Calculated properties

Mn2PtAl (P4/mmm); r2SCAN meta-GGA; net magnetic moment μ: 0.0 Bohr magnetons per atom
La2In3N5 (P2_1, #4); r2SCAN meta-GGA; calculated minimum vertical gap between the valence and conduction bands: 1.59 eV
Ta7Si (Im-3m, #229); r2SCAN meta-GGA; D_calc: 15.52 g/cc; decomposition energy (negative if stable): 131 meV atom⁻¹; cohesion energy: 7.66 eV per atom; electronic density of states at the Fermi level N(E_F): 0.66 per eV per atom
AcMnN2 (P1, #1); r2SCAN meta-GGA; D_calc: 8.06 g/cc; decomposition energy (negative if stable): -43 meV atom⁻¹; cohesion energy: 5.13 eV per atom
SrAl2SiO3N2 (P2_12_12_1, #19); r2SCAN meta-GGA; mean atomic volume: 12 Å^3/atom
W2MoO7 (P21); r2SCAN meta-GGA; mean atomic volume: 12 Å^3/atom
zinc-blende InBi; r2SCAN meta-GGA; formation energy from the elements: -0.1 eV per atom
YCuAu2 (Pmmn, #59); r2SCAN+rVV10; mean atomic volume: 18 Å^3/atom
BaCuGaP2 (Cmc21); HSE06 hybrid DFT; net magnetic moment μ: 0.0 Bohr magnetons per atom
TiIn (P4/mmm, #123); DFT (PBEsol); net magnetic moment μ: 0.0 Bohr magnetons per atom
Ca2Fe2As3P (Pm, #6); r2SCAN meta-GGA; bulk elastic modulus: 63 GPa
LiCaSb (Pnma, #62); HSE06 hybrid DFT; calculated minimum vertical gap between the valence and conduction bands: 1.16 eV